DFT results

| formula | system | method | remark | E_el(S = 5/2) − E_el(S = 3/2) [eV] |
|---|---|---|---|---|
| gaseous ReO | name: rhenium monoxide | r2SCAN-D4//ωB97X-D3(BJ) | a ground state's spin is unsure; lacks the spin-orbit correction | -0.15 |
| gaseous Mn(MeCp)(CO)2⁺ | quartet, cation of: dicarbonyl(methylcyclopentadienyl)manganese | PBE0-D3(BJ)//ωB97X-D3(BJ) | - | 0.32 |
| gaseous NbMe⁻ | quartet, anion of: methylniobium | ωB97M-V//ωB97X-D3(BJ) | a ground state's spin is unsure | 0.22 |
| gaseous ReH3⁻ | quartet, anion of: rhenium trihydride | r2SCAN-D4//ωB97X-D3(BJ) | the ion may have a lower form | 0.01 |
| gaseous W(NMe2) | name: (dimethylamido)tungsten | ωB97M-V//ωB97X-D3(BJ) | - | 0.49 |
| gaseous CoOF2 | name: difluorooxocobalt | PBE0-D3(BJ)//ωB97X-D3(BJ) | - | 0.19 |
| gaseous CrBr2⁺ | quartet, cation of: chromium dibromide | ωB97M-V//ωB97X-D3(BJ) | - | 0.18 |
| gaseous Mo(NMe2)2⁻ | quartet, anion of: bis(dimethylamido)molybdenum | PBE0-D3(BJ)//ωB97X-D3(BJ) | - | 0.18 |